Calculated properties

compound & symmetry & system & theory & density of states within about 0.2 eV of the Fermi level [states/eV per atom] \\
\hline
MgScZr & P4/nmm & (100) surface, 8.0 Å film & PBEsol & 1.298 \\